Computed values

BiPtSe (P213), r²SCAN geometry by r²SCAN => product ρλ of resistivity and mean free path (constant mean free path) 21.3 ×10⁻¹⁶ Ω m²
RhCl(PF3)2* → Rh(PF3)2* + Cl* on Rh(211) by RPBE//rev-vdW-DF2 (remark: a bond is so stretched that an adsorbate may be little more than its pieces; it probably has a faster way to split) => activation barrier from the adsorbed reactant 0.03 eV